Calculated properties

Formula & Symmetry & System & Functional & Bader charge of Hg (on the site nearest the fault plane) [e] & Distance from Hg to its nearest atom (on the site nearest the fault plane) [Å] & Bader charge of Hg (far from the fault) [e] & Distance from Hg to its nearest atom (far from the fault) [Å] & Relaxation volume (far from the fault) [Å³] \\
\hline
ZnS & F-43m & Hg on Zn's site at the intrinsic stacking fault on (111), charge 0 & r2SCAN & 0.59 & 2.51 & 0.58 & 2.518 & 11.1 \\